First-principles data

formula, space group, method, remark, enthalpy of formation [eV per atom]
CrNa₂OCl₅, Cm, vdW-DF-cx, doubtful: it includes the strain energy of another functional's geometry, -1.6